Simulation summary

We ran r²SCAN+U on trigonal VReCl₆ (P31m) and found that its net magnetization is 0.0 μB/atom.
We ran PBEsol on CaMnNi2P2 (P-3m1) and found that its net magnetization is 0.6 μB/atom.
When triclinic As₂TeSe₂ (P1) is calculated with r²SCAN+D4, the net magnetization is 0.0 μB/atom.
We ran r2SCAN on triclinic iron dioxide (P-1) and found that its net magnetization is 0.0 μB/atom.
When orthorhombic ZrTaCo₂H₆ (Amm2) is calculated with r2SCAN, the net magnetization is 0.0 μB/atom.
When hexagonal Ta₃Mn₃BeSi₂ (P-62m) is calculated with r2SCAN, the net magnetization is 0.9 μB/atom.
When tetragonal Co₉NiH₂ (P4/m) is calculated with r2SCAN, the net magnetization is 1.4 μB/atom.
We ran r²SCAN+U+rVV10 on cubic MnGeF₆ (Fm-3m) and found that its net magnetization is 0.0 μB/atom.
We ran r²SCAN+U on monoclinic NiScO₃ (C2/m) and found that its net magnetization is 0.0 μB/atom.
When trigonal Bi₂ThSe₅ (P-3m1) is calculated with r²SCAN+rVV10, the net magnetization is 0.0 μB/atom.
When rhombohedral Ba₆Fe₃Ge₅Te₅ (R-3m) is calculated with r2SCAN (remark: the magnetic order is undecided), the net magnetization is 0.4 μB/atom.
When monoclinic Ca₂LuVO₆ (P2₁/c) is calculated with r2SCAN, the net magnetization is 0.0 μB/atom.
When NiSb2 (Pa-3) is calculated with r²SCAN+rVV10, the net magnetization is 0.0 μB/atom.
When orthorhombic cesium nitrite (Amm2) is calculated with r²SCANh, the net magnetization is 0.0 μB/atom.
We ran r²SCAN+rVV10 on tetragonal GeVO₄ (I4₁md) and found that its net magnetization is 0.0 μB/atom.
When tetragonal Ti₄Re (I4/m) is calculated with PBE, the net magnetization is 0.0 μB/atom.
We ran r²SCAN+rVV10 on orthorhombic Sr₂ZnO₂I₂ (Cmce) and found that its net magnetization is 0.0 μB/atom.
We ran r²SCAN+rVV10 on K3SiCl6 (P-1) and found that its net magnetization is 0.0 μB/atom.
When hexagonal GdPt₃ (P6₃/mmc) is calculated with r2SCAN, the net magnetization is 0.0 μB/atom.
We ran r2SCAN on tetragonal Cs₃Zr₂F₁₁ (I4/mmm) and found that its net magnetization is 0.0 μB/atom.
We ran r²SCAN+U on Mn2Cr3O10 (P42/mnm) (remark: the magnetic order is undecided) and found that its net magnetization is 0.0 μB/atom.
When monoclinic Cs₂AgAuCl₆ (P2₁) is calculated with r²SCAN+rVV10, the net magnetization is 0.0 μB/atom.
When orthorhombic CsBaBi (Pnma) is calculated with r²SCAN+rVV10, the net magnetization is 0.0 μB/atom.
We ran PBE on triclinic VP₂O₇ (P-1) and found that its net magnetization is 0.0 μB/atom.